Computed values

Task: estimate the optB88-vdW result for a neutral cobalt antisite on the aluminum site in CuCoAl2 [P4/mmm, #123] (32-atom cell).
Answer: density of states N(E) averaged over approximately EF ± 0.4 eV 0.487 states/eV per atom, spin polarisation near the Fermi level -6.67 %, net magnetic moment of the simulation cell (spin only) 3.653 Bohr magnetons and max. atomic spin moment ms 1.009 Bohr magnetons

Task: estimate the PBE result for the (11-20) face of WC-type NbN [P-6m2, #187] (5.9 Å film).
Answer: mean nearest-neighbor separation 2.119 Å, film thickness (nucleus to nucleus) 4.229 Å and minimum interatomic distance 2.056 Å

Q: What does LDA give for the (100) face of PtRu2GaAl2 [Cmmm, #65] (6.4 Å film) (remark: doubtful: it includes the strain energy of another functional's geometry)?
A: The specific surface energy is 2.49 J m⁻².

Task: estimate the PBE+D3(BJ) result for the (101) face of Bi2O2Se [I4/mmm, #139] (11.1 Å film).
Answer: EA 3.27 eV

Task: estimate the rev-vdW-DF2 result for Sn2SSe [Amm2] (remark: doubtful: the k-points may have missed a band edge, or a crossing of bands).
Answer: hole effective mass (harmonic mean over directions) 0.121 m0

Task: estimate the PET-OMat-S (machine-learned potential) result for InGaNAs [P3m1].
Answer: formation energy 0.18 eV atom⁻¹

Task: estimate the HSE06@PBE result for a neutral hafnium vacancy in HfSiO4 [F-43m, #216] (24-atom cell).
Answer: calculated largest gap near EF 3.056 eV, calculated occupied-unoccupied gap 2.963 eV, net magnetic moment of the simulation cell (spin only) 4 Bohr magnetons and max. atomic spin moment ms 0.475 Bohr magnetons
In the lab, undoped HfSiO4 (amorphous) shows a band gap of 6.0 eV.

Q: What does r²SCAN give for ordered Ge0.5Si2.5C [Amm2, #38] (remark: doubtful: it includes the strain energy of another functional's geometry)?
A: The formation energy referenced to the Amm2 phases of Ge3Si5 and C3Si5 is 183.8 meV/atom.

Q: What does r²SCAN give for the (110) surface of zinc-blende InAs [F-43m] (13.1 Å film)?
A: The E_vac − E_VBM is 5.12 eV.
When it is measured, the ionisation energy is 5.31 eV (single crystal, (110) face, 2.5e+15 carriers per cm³, 300 K, photoelectric emission).

Task: estimate the PBE+D3(BJ) result for the (10-10) face of ZnO (5.7 Å film).
Answer: EA 4.53 eV
Measurements on it find an electron affinity of 4.6 eV (single crystal, (10-10) face, sputtered and annealed, extrapolated to time zero after annealing, ARUPS).

Task: estimate the vdW-DF-cx result for titanium on the niobium site (site 2 of 2) in LaYNb2O8 [C2, #5] (1 in 4) (remark: doubtful: it includes the strain energy of another functional's geometry).
Answer: energy of substitution 1.41 eV

Q: What does LDA give for a neutral sulfur vacancy in ordered MoS0.5Se1.5 [P3m1, #156] (24-atom cell)?
A: The calculated occupied-unoccupied gap is 0.051 eV.

Task: estimate the r2SCAN+rVV10 result for TaVW2O11 [R3m, #160].
Answer: me* 0.89 m0

Q: What does PBE+D3(BJ) give for the (10-10) face of hexagonal LiI (15.8 Å film)?
A: The EA is 2.22 eV.
When LiI (Fm-3m) is measured, the electron affinity is 1.4 eV.

Q: What does HSEsol give for Lu4MgHgS8 [F-43m, #216]?
A: The calculated E_gap is 1.75 eV.

Task: estimate the PET-OMat-S (machine-learned potential) result for In2GaN2As [Imm2, #44].
Answer: volume 18.3 Å3/atom

Task: estimate the PBEsol result for the (001) face of Cr [Im-3m, #229] (9.8 Å film) (remark: doubtful).
Answer: magnetic moment per atom 0.53 μB/atom

Task: estimate the PBE+D3(BJ) result for InS [P63/mmc].
Answer: calculated Eg^dir 0.810 eV
In experiments on InS (β, orthorhombic), the smallest direct gap is 2.58 eV.

Q: What does PBE give for the (11-20) surface of TiNbAlC [P63mc] (6.2 Å film)?
A: The specific surface energy is 2.52 J m⁻².

Task: estimate the PBE result for the (110) face of GaP (7.7 Å film).
Answer: E_vac − E_VBM 5.41 eV
As measured, the (110) surface of GaP (F-43m) has an ionisation energy of 5.98 eV (single crystal, (110) face, 1x1 surface).

Task: estimate the HSE06@PBE result for the (11-20) face of CaHfO2F2 [R3m, #160] (3.7 Å film).
Answer: E_vac − E_VBM 7.05 eV

Q: What does PBE give for a neutral interstitial hydrogen atom in rocksalt YN [Fm-3m, #225] (32-atom cell)?
A: The largest displacement of a host atom is 0.124 Å.

Q: What does PBE give for Si substituting for N (next to 3 Al and 1 In) in In3GaAl2N6 [P3m1] (1 in 18)?
A: The calculated occupied-unoccupied gap is 0.000 eV.

Q: What does LDA give for a 2D sheet of BiSb3Se2Te4 [Cm, #8] (1 layer)?
A: The E_vac − E_VBM is 5.25 eV.

Q: What does PBE give for the (0001) surface of β-MoSi2 [P6222] (11.0 Å film)?
A: The WF is 4.19 eV.
When MoSi2 (I4/mmm) is measured, the work function is 4.73 eV.

Q: What does HSE06 give for the (110) surface of zinc-blende GaAs [F-43m] (22.0 Å film)?
A: The EA is 3.80 eV.
In experiments on the (110) surface of GaAs (F-43m), the electron affinity is 4.07 eV (single crystal, (110) face, photoelectric threshold minus gap).

Q: What does optB88-vdW give for the (11-20) face of B2NP [R3m, #160] (5.8 Å film) (remark: doubtful: it includes the strain energy of another functional's geometry)?
A: The specific surface energy is 0.19 J m⁻².

Task: estimate the LDA result for lead on the bismuth site (3-fold site) in BiSbS3 [Cm, #8] (1 in 6).
Answer: calculated occupied-unoccupied gap 0.000 eV

Q: What does PBEsol give for a slab cut parallel to the (001) plane of Co3Pd2 (about 8 Å thick ({210} on the underlying cubic axes), with Cu for the outermost Pd)?
A: The mean nearest-neighbor separation is 2.397 Å, the thickness d from the bottommost to the topmost atom is 6.926 Å and the nearest-neighbour distance from a substitution site to the rest of the slab is 2.370 Å.

Task: estimate the r²SCAN result for Mg4AsBr3Cl2 [P-62m, #189].
Answer: incompressibility 34 GPa

Q: What does PBE+D3(BJ) give for a 2D sheet of 2H-SnS2 (3 layers)?
A: The cleavage energy Ecl is 0.33 J m⁻².

Task: estimate the MACE-MPA-0+D3(BJ) (machine-learned potential) result for Al2BN3 [Cmc21, #36].
Answer: volume 8.6 Å3/atom